According to optB88-vdW, the (110) surface plane of stannic sulfide (SnS2) [Pa-3] (9.0-Å-thick slab) (remark: doubtful: the cells may differ in a second way, such as a distortion that only some of them made, so their differences needn't come from the stated change) has a computed band gap of 0.0 eV. In experiments on SnS2 (P-3m1), the band gap is 2.1 eV (n-type).

According to DFT (PBE), the (110) surface plane of cobalt metal (Co) [Fm-3m] (20.0-Å-thick slab) has a work function of 4.4 eV. In experiments on Co (fcc, Fm-3m), the work function is 5 eV.